{"compound": "InGe₂NbO₈", "space_group": "I4̄m2", "method": "r2SCAN", "remark": "without LO-TO splitting", "top optical phonon [cm⁻¹]": 909}
{"compound": "TaPt", "space_group": "P4/mmm", "method": "EAM (force field)", "remark": "doubtful: it relaxed to a cell whose proportions differ from the given one's by over 8%; without LO-TO splitting", "top optical phonon [cm⁻¹]": 136}
{"compound": "strontium metaphosphate", "space_group": "C2/m", "method": "r2SCAN+D3(BJ)-ATM", "remark": "without LO-TO splitting", "top optical phonon [cm⁻¹]": 1030}
{"compound": "Nb₅Al", "space_group": "Cmmm", "method": "PET-OMat-S (machine-learned potential)", "remark": "without LO-TO splitting", "top optical phonon [cm⁻¹]": 313}
{"compound": "SrB₂ZrS₃O₃", "space_group": "P1", "method": "PBEsol", "remark": "without LO-TO splitting", "top optical phonon [cm⁻¹]": 1222}
{"compound": "GeHf₃O₈", "space_group": "P2/m", "method": "PBEsol", "remark": "without LO-TO splitting", "top optical phonon [cm⁻¹]": 799}
{"compound": "GaAl₆P₆As", "space_group": "R3m", "method": "PBEsol", "remark": "without LO-TO splitting", "top optical phonon [cm⁻¹]": 476}
{"compound": "Mo₂RhCo", "space_group": "Pmmm", "system": "[001] axis strained uniaxially by +1.2%", "method": "HSE06", "remark": "without LO-TO splitting", "top optical phonon [cm⁻¹]": 244}
{"compound": "MgCdZnS₃", "space_group": "Cm", "method": "r2SCAN", "remark": "without LO-TO splitting", "top optical phonon [cm⁻¹]": 351}
{"compound": "ordered In₀.₇₅Ga₀.₂₅P₀.₇₅Sb₀.₂₅", "space_group": "R3m", "method": "PBEsol", "remark": "without LO-TO splitting", "top optical phonon [cm⁻¹]": 346}
{"compound": "B2 CoGa", "space_group": "Pm3̄m", "method": "HSE06", "remark": "without LO-TO splitting", "top optical phonon [cm⁻¹]": 240}
{"compound": "BaNiSn3", "space_group": "I4mm", "method": "HSE06", "remark": "without LO-TO splitting", "top optical phonon [cm⁻¹]": 189}